DFT results

crystal & space group & case & method & remark & result & experiment \\
\hline
tetragonal Ti₃PtO & I4/mcm, #140 & neutral vacancy on the titanium sublattice (14-fold site), 40 atoms per supercell & r²SCAN & - & mean outward NN displacement Δr around the defect -0.038 Å; largest host-atom relaxation distance 0.137 Å & - \\
monoclinic LaAlNb₂O₈ & P2, #3 & - & SevenNet-l3i5+D3(BJ) (machine-learned potential) & - & max. Γ phonon freq. (computed cell) 786.1 1/cm & - \\
Mg2Si & Fm-3m & - & PBEsol & - & calculated energy separation between the highest filled and lowest empty states 0.113 eV; calculated widest gap in the density of states around EF 0.228 eV & band gap 0.77 eV (antifluorite, 0 K) \\
TaCo2Ni & I-4m2 & - & EAM (force field) & - & incompressibility 218 GPa & - \\
orthorhombic TaPd₃(100) surface & Pmmn, #59 & 4.5-Å-thick slab & rMS-RPBEl & - & density of electronic states g(E) within roughly 0.2 eV on either side of the Fermi level 0.746 states/eV per atom & - \\
rhombohedral indium zinc sulfide & R3m, #160 & 2D slab, 1 ML & HSE12 & doubtful & ionization energy 4.13 eV & - \\
tetragonal Y₂ScRh₃ & P4/mmm, #123 & - & PET-MAD-S 1.6 (machine-learned potential) & - & cell volume per atom 18.8 Å³ per atom & - \\
VOF & Pnma & (001) surface, 10.3 Å film & r²SCAN & - & CBM depth below vacuum 4.79 eV & - \\
tetragonal NbRh₅Si & P4/mmm, #123 & neutral nitrogen at an interstitial site, 28 atoms per supercell & WC & - & density of electronic states g(E) within roughly 0.4 eV on either side of the Fermi level 0.721 states/eV per atom & - \\
orthorhombic caesium chromium triiodide & Pbcn, #60 & tellurium-for-iodine substitution (site 1 of 2), sublattice concentration 1/24 & BLYP & - & calculated widest gap in the density of states around EF 0.444 eV; calculated energy separation between the highest filled and lowest empty states 0.000 eV & - \\
tetragonal Mn₅FeCo₄ & P4/mmm, #123 & - & r²SCAN & doubtful & cell volume per atom 11.6 Å³ per atom & - \\
cinnabar-type cadmium(II) telluride & P3₁21, #152 & manganese-for-cadmium substitution, sublattice concentration 1/12 & r²SCAN+rVV10 & - & M_tot per cell 5 Bohr magnetons; maximum local spin moment 4.529 Bohr magnetons & - \\